DFT results

- Co5PdNi (Cm): BLYP density of states within about 0.2 eV of the Fermi level 1.115 states/eV per atom, spin polarisation near the Fermi level -74.24 %, largest spin moment on one atom 1.730 μB
- KCrP2S7 (#5): DFT-LDA largest spin moment on one atom 3.112 μB
- Sn3As4 (#215): PBEsol+D3(BJ) hole mass (harmonic mean over directions) 0.315 m_e, shear modulus (Hill average) 25.31 GPa, Young's modulus (Hill average) 64.56 GPa, elastic constant C11 70.40 GPa, elastic constant C12 36.69 GPa
- Sr3ZnO4 (#221): GGA-PBEsol volume 15.4 Å³ per atom
- ordered Ge1.5Si1.5N4 (#44): MACE-MPA-0 (machine-learned potential) volume 9.2 Å³ per atom
- KLiTa2O6 (R3), +3% uniaxial strain along [0001]: GGA-PBEsol volume 12.6 Å³ per atom
- fluorite TiO2 (Fm-3m): GW (G₀W₀@LDA) computed smallest direct gap 2.952 eV; vs experimental value: TiO2 (anatase, I41/amd): smallest direct gap 3.5 eV
- Mo2SSe2Te (P3m1): PBE+D3(BJ) volume 20.0 Å³ per atom
- ordered Ba0.5Ca0.5TiO3 (#123): GGA-PBE lattice constant a 3.954 Å, lattice constant c 7.893 Å, density 4.968 g/cm³, mean distance to the nearest neighbour 2.119 Å, shortest distance from Ti to its first shell of neighbours 1.909 Å, longest distance from Ti to its first shell of neighbours 2.038 Å
- SrAl2TiO6 (R32): GGA-PBEsol computed smallest direct gap 1.968 eV
- ordered Ba0.5Sr0.5ZrO3 (#44): GGA-PBEsol density 5.896 g/cm³, mean distance to the nearest neighbour 2.191 Å, lattice constant a 5.858 Å, lattice constant b 8.238 Å, lattice constant c 5.875 Å, mean distance from the Zr site to its 6 nearest neighbours 2.095 Å
- TaPt3SSe7 (P3m1): GGA-PBE (remark: doubtful: it includes the strain energy of another functional's geometry) formation energy -0.47 eV per atom
- Na2SnO2 (#19): GGA-PBEsol computed band gap 2.32 eV
- cubic perovskite KNbO3: GGA-PBEsol lattice constant a 3.986 Å, density 4.719 g/cm³, mean distance to the nearest neighbour 2.158 Å, shortest distance from Nb to another atom 1.993 Å; vs experimental value: a = 4.007 Å (cubic perovskite), density 4.634 g/cm³ (cubic perovskite, calculated from crystal structure)
- ZnGeN2 (P-6m2), on the lattice of ZnSiN2: PBE+D3(BJ) mean Fermi velocity 4.337 10⁵ m/s
- As2Se3, free-standing 2D crystal, uniaxial ΔL/L_0 = +2.4% along the in-plane direction orthogonal to a shortest lattice vector: MACE-MPA-0+D3(BJ) (machine-learned potential) energy relative to the unstrained cell 1.086 meV/atom, uniaxial stress, positive in tension 0.408 N/m